When Zn4SSe2Te (Pmm2) is calculated with WC (remark: doubtful), the hole mass (harmonic mean over directions) is 0.448 m_e.
When ScInSe2O8 (P-3m1) is calculated with HSE06 (remark: doubtful), the hole mass (harmonic mean over directions) is 3.869 m_e.
We ran MS1 on KCuH3 (I4/mmm) and found that its hole mass (harmonic mean over directions) is 0.316 m_e.
When fergusonite lutetium orthotantalate (C2/c) (under biaxial strain of +1% in the (001) plane) is calculated with SOGGA11, the hole mass (harmonic mean over directions) is 2.038 m_e.
We ran WC on B3 beryllium selenide (under biaxial strain of -1% in the (111) plane) and found that its hole mass (harmonic mean over directions) is 0.354 m_e, its energy relative to the unstrained cell is 2.029 meV/atom and its mean in-plane stress, positive in tension is -1.982 GPa.
We ran TASK on ordered SnSe0.5Te0.5 (Pmn21) (ε_[100] = +0.8%, uniaxial) and found that its hole mass (harmonic mean over directions) is 0.200 m_e.
When CoZrO3 (R-3) is calculated with r2SCAN (remark: doubtful), the hole mass (harmonic mean over directions) is 5.495 m_e.
When AgNCO (Cmcm) (at 8 GPa) is calculated with GLLB-SC, the hole mass (harmonic mean over directions) is 0.971 m_e.
We ran LAK on higher manganese silicide Mn4Si7 (remark: doubtful) and found that its hole mass (harmonic mean over directions) is 2.431 m_e.
We ran r2SCAN on ZnAl2Se2S2 (P-4) and found that its hole mass (harmonic mean over directions) is 0.997 m_e.
When SiCl2F3I (Cmce) is calculated with LDA, the hole mass (harmonic mean over directions) is 1.359 m_e.
We ran r2SCAN on Pb2Cd2SnSe5 (P-1) (at 2 GPa) and found that its hole mass (harmonic mean over directions) is 0.345 m_e.
We ran r2SCAN on post-perovskite CaPtO3 (shear strain of +2.25% between the [100] and [010] directions) (remark: doubtful) and found that its hole mass (harmonic mean over directions) is 2.004 m_e.
When SrLiTeF (P4/nmm) is calculated with r2SCAN (remark: doubtful), the hole mass (harmonic mean over directions) is 0.685 m_e.
We ran HSE06 on LuAlH6 (R-3m) (at 8 GPa) (remark: doubtful) and found that its hole mass (harmonic mean over directions) is 0.422 m_e.
We ran rVV10 on C8H5ClN4 (P-1) (at 1.5 GPa) and found that its hole mass (harmonic mean over directions) is 2.157 m_e.
When ZnAs2Te (R3m) is calculated with rev-vdW-DF2, the hole mass (harmonic mean over directions) is 0.229 m_e.
When C5FeO5 (C2/c) (under biaxial strain of +1.2% in the (100) plane) is calculated with r2SCAN+D3(BJ) (remark: doubtful), the hole mass (harmonic mean over directions) is 6.584 m_e.
When CsNa2AgO2 (I4/mmm) is calculated with PBEsol (remark: doubtful), the hole mass (harmonic mean over directions) is 2.132 m_e.
When Rb2CaMgSb2 (P-4m2) is calculated with LDA (VWN) (remark: doubtful), the hole mass (harmonic mean over directions) is 0.831 m_e.
When C10H6S2 (P-1) is calculated with HSE06+D3 (remark: doubtful), the hole mass (harmonic mean over directions) is 3.047 m_e.
We ran r2SCAN on InGa6P3As4 (R3m) and found that its hole mass (harmonic mean over directions) is 0.186 m_e.
When Lu2Cu2SrPbTe6 (Amm2) is calculated with PBEsol, the hole mass (harmonic mean over directions) is 0.665 m_e.
We ran PBEsol on KVCl6 (F-43m) (ε_[111] = +2%, uniaxial) (remark: doubtful) and found that its hole mass (harmonic mean over directions) is 1.536 m_e.